Calculated properties

* h-BN (P63/mmc), vacancy of N next to interstitial H, at the measured lattice, charge 0, atom: B with 2 N at 1.44 to 1.51 Å, 1.3 Å from the defect: PBEsol ΔSCF on r2SCAN geometries (remark: such values missed their lab check, which had only other elements) core-level B 1s binding-energy shift (relative to the perfect crystal) 0.00 eV